We ran r2SCAN+rVV10 on LaAcAs2 (R-3m) and found that its d$_{NN}$(La–As) is 3.11 Å and its d$_{NN}$(Ac–As) is 3.19 Å.
When Y$_{6}$AgGa$_{2}$ (Immm) is calculated with r²SCAN, the number of electrons in occupied 4d states per Y atom is 2.0, the DOS-weighted average of E − E$_{F}$ over occupied Y 4d states is -1.22 eV, the number of electrons in occupied 4d states per Ag atom is 9.7, the DOS-weighted average of E − E$_{F}$ over occupied Ag 4d states is -4.83 eV, the number of electrons in occupied 4s states per Ga atom is 1.1 and the DOS-weighted average of E − E$_{F}$ over occupied Ga 4s states is -6.27 eV.
When KAuF6 (R-3m) is calculated with r²SCAN, the elastic shear modulus is 9.7 GPa, the Young's modulus is 25.4 GPa, the Poisson's ratio σ is 0.30, the density is 4.81 g/cc, the inverse volume compressibility is 21.7 GPa and the A$_{U}$ is 0.59.
When C4H16Br3CeO4 (P-1) is calculated with r2SCAN+rVV10 shifted to the HSE06 gap, the refractive index at 589 nm in a direction 23° from the b axis is 1.53, the refractive index at 589 nm in a direction 34° from the a axis is 1.56 and the n(589 nm) at 41° from c is 1.58.
We ran r²SCAN on La2Pd6GaSi (Pmmn) and found that its Ga quadrupolar coupling magnitude is 33.8 MHz, its highest ν$_{NQR}$(Ga) is 17.0 MHz, its principal component of the electric field gradient at the silicon site is -2.24 ×10²¹ V/m² and its asymmetry parameter of the electric field gradient at Si is 0.27.
When TmRhIn (P$\bar{6}$2m) is calculated with r²SCAN, the number of electrons in occupied 5p states per In atom is 2.1 and the DOS-weighted average of E − E$_{F}$ over occupied In 5p states is -2.77 eV.
We ran r²SCAN on BaMoO$_{4}$ (P2$_{1}$/m) and found that its energy separation between the two highest valence bands is 0.00 eV.
When RbLiU2S5 (I4/mcm) is calculated with r2SCAN shifted to the HSE06 gap, the computed absorption onset relative to the band gap is 0.10 eV, the threshold energy for direct absorption of 10 per micrometer is 2.05 eV, the absorption coefficient at 589 nm from direct transitions is 8.1 per μm and the ideal solar conversion efficiency of a 0.5 micron thick PV cell without phonon-assisted absorption is 22.0 %.